dissociation of adsorbed AlBrCl2 into adsorbed AlBrCl and an adsorbed Cl atom on Al-terminated γ-TiAl(110) by rev-vdW-DF2 (remark: this method puts whole depositions too far uphill) → reaction energy at infinite separation of the adsorbed species 0.13 eV
the gas-phase dissociation ScCl3(AsH3) → ScCl3 + AsH3 by B2GP-PLYP-D3(BJ)//ωB97X-D3(BJ) (remark: not checked against measurements) → BDE at 0 K 0.94 eV
reaction IrCp(CO)2* + H* → Ir(CO)2* + CpH* on Al/Ir-terminated IrAl(110) by rev-vdW-DF2 (remark: this method missed its lab check; a much lower path may exist; DFT didn't follow the whole path) → activation energy Ea (reference: reactants adsorbed separately) 1.85 eV
Al(CH3)2Cl adsorbed on the Al-terminated RuAl(100) surface by r2SCAN+rVV10//rev-vdW-DF2 (remark: the same calculation in rev-vdW-DF2 missed its lab check on binding energies) → harmonic Gibbs free energy of adsorption at 10 Pa and 200 °C -0.51 eV, harmonic Gibbs free energy of adsorption at 10 Pa and 300 °C -0.22 eV, harmonic Gibbs free energy of adsorption at 10 Pa and 400 °C 0.07 eV